Q: What does HSE06 give for Sb_Ga^× in tetragonal Ga2Ni5Sb (space group I4/mmm, no. 139) (32 atoms per supercell, pure elements as reference) (remark: doubtful: it includes the strain energy of another functional's geometry)?
A: The energy of formation is 1.41 eV.

Q: What does r²SCAN give for H_i^× in tetragonal CuAsO4 (space group I-4, no. 82) (24 atoms per supercell, pure elements as reference)?
A: The energy of formation is -1.63 eV.

Q: What does SevenNet-l3i5 (machine-learned potential) give for orthorhombic Ti2ScLiO6 (space group Pmc21, no. 26)?
A: The formation energy from the elements is -3.05 eV/atom.

Q: What does GGA-PBEsol give for hexagonal MoW4C5 (space group P-6m2, no. 187)?
A: The electronic density of states near the Fermi level (within about 0.4 eV) is 0.179 states/eV per atom, the shear modulus (VRH average) is 289.0 GPa, the E_VRH is 699.5 GPa, the c11 is 720.6 GPa, the c12 is 238.2 GPa and the c13 is 187.6 GPa.

Q: What does HSE06 give for the (101) surface of SrNi2Ge2 (space group I4/mmm) (11.5 Å film)?
A: The theoretical E_gap is 0.00 eV.
Measurements on bulk SrNi2Ge2 (ThCr2Si2 type, I4/mmm) find a band gap of 0 eV (a metal, no gap).

Q: What does HSE06 give for a neutral Ge-on-P antisite in YFe2GeP (space group I4mm) (25-atom cell) (remark: doubtful: the average over energy may be far from the value at the Fermi level itself, and can even change the other way)?
A: The electronic density of states near the Fermi level (within about 0.4 eV) is 0.389 states/eV per atom.

Task: estimate the HSE06 result for orthorhombic BeMg7C16 (space group Immm, no. 71) (middle dopant–dopant configuration).
Answer: theoretical max. energy gap near E_F 3.699 eV, theoretical ε(lowest unoccupied) − ε(highest occupied) 3.699 eV and binding energy E_b of the defect pair (negative for attraction) -0.277 eV

Q: What does r²SCAN give for a (001) surface slab of Al4CoY2Ge2 (thickness: approx. 10 Å, indexing: ordered cell, substitution: Sc for outermost Y)?
A: The electronic density of states near the Fermi level (within about 0.2 eV) is 0.568 states/eV per atom.

Q: What does optB88-vdW give for monoclinic GaIn2BSb4 (space group Pm, no. 6)?
A: The theoretical E_gap is 0.00 eV.

Q: What does mBEEF give for the (100) surface of PtPd3 (space group I4/mmm) (7.8 Å film)?
A: The electronic density of states near the Fermi level (within about 0.2 eV) is 1.720 states/eV per atom.

Q: What does PET-MAD-S 1.6 (machine-learned potential) give for Br_Se in hexagonal SnHf4C2Se (space group P-6m2, no. 187) (substitution level 1/4)?
A: The substitutional energy is 1.38 eV.

Task: estimate the GGA-PBEsol result for Mg_In (site 3 of 3) in orthorhombic In3N2P (space group Cmc21, no. 36) (substitution level 1/12).
Answer: electronic density of states near the Fermi level (within about 0.4 eV) 0.106 states/eV per atom